Simulation summary

| Crystal | System | Functional | Remark | Segregation energy from its most stable site in bulk W (negative if bound) (most stable site) [eV] |
|---|---|---|---|---|
| N at the Σ9 (114)[1-10] symmetric tilt grain boundary in bcc W | 1.17 solute atoms per nm² | RPBE | the same calculation in r2SCAN missed its lab check | -2.42 |